Calculated properties

Nd(S₂O₇)(HSO₄) (P2₁/c, monoclinic) by DFT (r2SCAN) => mean Bader effective charge QB of Nd 2.45 e, mean Bader effective charge QB of H 0.68 e, mean Bader effective charge QB of S 4.06 e, mean Bader effective charge QB of O -1.39 e
Ca₂Ag₆In (P3̄m1, trigonal) by DFT (r2SCAN) => mean Bader effective charge QB of Ca 1.42 e, mean Bader effective charge QB of Ag -0.44 e, mean Bader effective charge QB of In -0.17 e